Calculations on a surface Cu atom (bonded to 9 Cu, and to O of the adsorbate; 0.1 Å above the adsorbate-free surface's top heavy atom; one of 6 alike) beside reacted O3 (split into O2 (on Cu) and O (on Cu)) on bare Cu(111) (coverage 1.14 per nm²) with r2SCAN+rVV10 (remark: other products may be lower) yield a minimum bond distance r_min(Cu–Cu) of 2.47 Å, a Cu-Cu bond length (max) of 2.60 Å and a bond length between surface Cu and adsorbate O of 1.96 Å.

Calculations on the reaction [CH3O3S]* + Ru(tmm)(CO)3 → [CH3O3S]Ru(tmm)(CO)2* + CO (Ru(tmm)(CO)3 = tricarbonyl(trimethylenemethane)ruthenium) at a full inhibitor layer of methanesulfonic acid (bound by MeSO3H + OH* → CH3SO3* + H2O; 3.4 per nm²), less one molecule per cell, on amorphous SiO2 with 4.1×10¹⁴ OH/cm² (lateral cell area 1.45 nm², under 10 Pa of gas) with transition-state theory on ωB97M-V//r2SCAN+rVV10 (remark: not checked against measurements; an unconfirmed saddle; one patch of a glass that a learned potential made; the slab has a lower form; with estimated vibrations) yield a log10 of the net turnover frequency in s⁻¹ at 150 °C, neglecting competing reactions of -14.1, a log10 of the net turnover frequency in s⁻¹ at 250 °C, neglecting competing reactions of -11.7 and a log10 of the net turnover frequency in s⁻¹ at 350 °C, neglecting competing reactions of -10.1.

Calculations on the reaction EtCpH* → (EtCp)* + H* on Si-terminated IrSi(011) (axes b < a < c) (EtCpH: 1-ethylcyclopentadiene) with optB88-vdW//rev-vdW-DF2 (remark: not checked against measurements) yield a reaction energy relative to isolated adsorbed species, without coadsorbate interactions of 0.32 eV.

With HSE06 (relaxed in HSE06), we obtain for the nitrogen-on-oxygen substitutional defect in amorphous indium-gallium-zinc oxide (In:Ga:Zn molar ratio of 1:1:4) (original O-site coordination: Ga, Zn and In at 1.83, 1.98 and 2.05 Å, respectively) (remark: a learned potential made the glass; not checked against measurements, and a related check on crystals missed; one site in one model) a correlation energy U of 0.13 eV.

With CCSD(T)//ωB97X-D3(BJ), we obtain for the process SiH2(SH)(g) + e⁻ → SiH(SH)(g) + H⁺(g) + 2e⁻ (remark: not checked against measurements) a thermodynamic threshold energy at 0 K of 15.87 eV.

Calculations on an O atom (of a hydroxyl; neighbours Ga at 1.94 Å (which has 5 O), Ga at 1.97 Å (5 O); H at 0.968 Å; 0.97 Å from the defect) at interstitial H (charge +1; as a hydroxyl; nearest metals Ga at 2.4 Å, Ga at 2.5 Å, Ga at 3.0 Å, Ga at 3.3 Å and Ga at 3.4 Å) in Ga2O3 (amorphous) with r2SCAN with a full core hole (remark: such values missed their lab check; a learned potential made the glass) yield an oxygen K-edge absorption threshold shift ΔE relative to the same atom in the absence of the defect of 1.30 eV and an O K-edge NEXAFS centroid shift referenced to the same atom without the defect of 0.26 eV.

Calculations on oxygen interstitial in low-density a-InGaZnO4 with a density of 4.75 g cm⁻³ (at a site where it rests at charge 0 as a peroxide ion, with O bonded to Ga at 1.94 Å, Zn at 2.21 Å, and O bonded to Ga at 2.05 Å, In at 2.21 Å, Fermi level at the conduction band minimum, against ½O2) with HSE06 (relaxed in HSE06) (remark: a learned potential made the glass; not checked against measurements, and a related check on crystals missed; one site in one model; includes a lasting rearrangement of the glass) yield a defect formation energy E^f[X^q] for q = -1 of -0.44 eV and a defect formation energy E^f[X^q] for q = -2 of -1.89 eV.

Calculations on oxygen trapped by the silicon vacancy in rhodium silicide (RhSi) [Pnma] (O adjacent to 2 Si and 1 Rh) with DFT-r2SCAN (remark: not checked against measurements) yield a ZPE-uncorrected E_bind(O_i–vacancy) with attraction taken as positive of 1.77 eV and a vacancy trapping energy of interstitial oxygen with zero-point correction (positive when trapping is favorable) of 1.79 eV.

Calculations on Cl_O in orthorhombic Hf0.5Zr0.5O2 between TiN(111) electrodes with 5.6 extra O per nm² (1.5 Å from the outermost atomic plane of the electrode at interface 1, coordinated by 2 Hf and 3 Ti, 6.3×10¹³ cm⁻²) with DFT-PBEsol (remark: one site in one model) yield a Bader charge transfer from defect to electrode, in electrons gained by the electrode of 0.44 and a QTAIM atomic charge of Cl of -0.80 e.

Calculations on gaseous Mo(OH)2F2 with PBE0-D3(BJ)//ωB97X-D3(BJ) (remark: the singlet is spin-contaminated, so the true gap may be twice this) yield a singlet–triplet gap (ES − ET) of 36.3 kJ/mol.

With HISS, we obtain for V_O + N near the interface of a-Al2O3 on a-InGaZnO4 (distance from interface 1 into the amorphous Al2O3: 0.6 Å) (remark: one site in one model; shallow levels aren't counted; includes a wider rearrangement of the stack) a most stable defect charge state with the Fermi energy at the amorphous InGaZnO4 valence-band edge of 3 e and a charge state of lowest formation energy at the conduction band minimum of amorphous InGaZnO4 of -1 e.

With transition-state theory on r2SCAN+rVV10, we obtain for the reaction Si-O + H2S → Si-SH + H-O of one molecule with one Si-O bond in Si27C18O45H54 model of organosilicate glass (SiCOH) with a methyl-to-silicon ratio of 2:3 (one typical bond, r = 1.62 Å, θ(Si–O–Si) = 150°, nearest neighbors of attacked Si: 3 O and 1 C, of leaving O: 2 Si) (remark: not checked against measurements; the glass is a bond-switching model; rough, as the saddle's unstable mode wasn't resolved; no tunnelling or back reaction) a log10 of the frequency factor in s⁻¹ at 900 °C, zero-point term included of 11.4.

Calculations on a Zn atom (bonded to 4 O; 3.11 Å from the defect) at interstitial H (charge +1; as a hydroxyl; nearest metals Zn at 2.5 Å, Zn at 2.5 Å, Zn at 2.5 Å, In at 2.6 Å and Zn at 3.1 Å) in amorphous In-Ga-Zn-O (In:Ga:Zn = 1:3:6) with DFT-r2SCAN (remark: not checked against measurements; a learned potential made the glass; without the cell's charged background, about 0.2 eV higher per unit of positive charge; with the core hole its sign may differ) yield a Zn 1s binding energy shift without final-state effects, relative to the Zn average in the defect-free film of -0.03 eV and a Zn 1s binding energy shift without final-state effects, relative to the same atom in the absence of the defect of 0.01 eV.

Calculations on H migration by the interstitial mechanism in Os [P63/mmc] (no tunneling, in the slowest direction, within the (001) plane) with r2SCAN + harmonic transition-state theory (remark: this method missed its lab check on activation energies) yield a log10 of the diffusion coefficient in m²/s at 100 °C of -17.0, a log10 of the diffusion coefficient in m²/s at 400 °C of -12.1, a log10 of the diffusion coefficient in m²/s at 800 °C of -9.9, a diffusion activation energy Q (from the slope of the Arrhenius plot at 400 °C) of 0.80 eV and a log10 of the diffusion pre-exponential factor D0 (m²/s) at 400 °C of -6.1.

With ωB97M-V//PBE0-D3(BJ), we obtain for the gas-phase reaction Co(hfac)2 → Co(hfac) + hfac (hfac: hexafluoroacetylacetonato) (remark: not checked against measurements) a bond dissociation enthalpy at 298 K of 450.2 kJ/mol, a reaction free energy at 298 K and 1 bar of 385 kJ/mol, a reaction free energy at 500 K and 1 bar of 338 kJ/mol and a reaction free energy at 700 K and 1 bar of 292 kJ/mol.

With PBEsol (partly with r2SCAN force constants) + T-matrix and Boltzmann transport, we obtain for substitutional Hf on the C site in 4H-silicon carbide (4H phase, 1×10²⁰ cm⁻³ of off-center Hf_C(h) in the +2 charge state, akin to a vacancy-interstitial complex, without electron-phonon scattering, orientationally averaged) (remark: the same calculation in r2SCAN missed its lab check on dopants that give free carriers; from a small supercell, whose images affect the defect strongly) a lattice thermal conductivity κL at room temperature in the mass-only approximation for defect scattering of 128 W/(m·K).